Q: What does hybrid DFT (HSE06) give for NaInSe2 (I-42d)?
A: The computed band gap is 2.35 eV.

Task: estimate the r²SCAN+rVV10 result for Li2BaPb (Pmmn).
Answer: magnetic moment 0.00 μB/atom

Task: estimate the r²SCAN+rVV10 result for Al₂SeS₂ (Cc).
Answer: volume 22.4 Å³/atom

Q: What does DFT-PBEsol give for ZrBeB (P6₃/mmc)?
A: The coherence length without defects is 764 nm, the product of λ and the phonons' mean square energy is 898 meV², the London penetration depth without defects is 47 nm and the logarithmic mean energy of the phonons that couple is 36.7 meV.

Task: estimate the r²SCAN+rVV10 result for CaPtP (Pmc21).
Answer: volume 19.5 Å³/atom

Q: What does hybrid DFT (HSE06) give for Sn₂(BO₃)Br (P321)?
A: The computed least direct gap is 3.51 eV.

Task: estimate the hybrid DFT (HSE06) result for LiMg₂AlO₄ (Cmmm).
Answer: computed band gap 7.32 eV

Task: estimate the DFT (r2SCAN) result for TaBeB (I4₁md).
Answer: density 11.27 g/cm³, energy above competing phases -85 meV/atom, cohesive energy 6.71 eV/atom and states at Fermi level 0.04 per eV per atom

Q: What does r²SCAN+rVV10 give for LaBi3S6 (P21/c)?
A: The magnetic moment is 0.00 μB/atom.

Task: estimate the hybrid DFT (HSE06) result for Sr₈Al₁₂O₂₁Te₂ (Cm).
Answer: computed band gap 2.06 eV

Task: estimate the DFT (r2SCAN) result for ScTiNbO₆ (P4₂).
Answer: formation energy -3.32 eV/atom

Task: estimate the DFT (r2SCAN) result for K₂VF₇ (Cmme).
Answer: electronic permittivity by r2SCAN 2.27

Task: estimate the DFT (r2SCAN) result for NaLaSe₂ (R-3m).
Answer: formation energy -2.02 eV/atom

Task: estimate the DFT (r2SCAN) result for ZrGeSb (P4/nmm).
Answer: formation energy -0.65 eV/atom

Task: estimate the r²SCAN+D4 result for As2Te2Se (R-3m).
Answer: lowest optical vibration at Γ 51 cm⁻¹ and highest vibration at Γ, with the longitudinal shift 224 cm⁻¹

Task: estimate the hybrid DFT (HSE06) result for Li4BN2(N3) (Cmmm).
Answer: magnetic moment 0.00 μB/atom